At the r2SCAN molecular dynamics level, the recoil ejection of H from the surface of clean Ge(100)-p(2×2) (buckled dimers) + 1.6 HF/nm² (H coordinated to 1 Ge of the surface and sitting 0.15 Å below the top atom, one run after a 3.278 eV kick straight out along the normal, lateral cell area 1.28 nm², 0 K) shows a greatest force pulling the H back of 2.71 eV/Å, a rise of the H at the greatest force of 0.53 Å, an angle of its flight from the normal (as the H comes clear) of 25 degrees, a kinetic energy of its lateral motion (as the H comes clear) of 0.04 eV, a kinetic energy of the slab (as the H comes clear) of 0.02 eV and a largest displacement in the slab (as the H comes clear) of 0.03 Å.
At the r2SCAN molecular dynamics level, the recoil ejection of H from the surface of hydroxylated β-Ga2O3(010), with 5.8 terminal OH and 5.8 bridging OH per nm² (outermost H coordinated to 1 O of the surface, one run after a 5.703 eV kick straight out along the normal, lateral cell area 1.37 nm², 0 K) shows a greatest force pulling the H back of 6.04 eV/Å, a rise of the H at the greatest force of 0.35 Å, an angle of its flight from the normal (as the H comes clear) of 17 degrees, a kinetic energy of its lateral motion (as the H comes clear) of 0.02 eV, a kinetic energy of the slab (as the H comes clear) of 0.10 eV and a largest displacement in the slab (as the H comes clear) of 0.33 Å.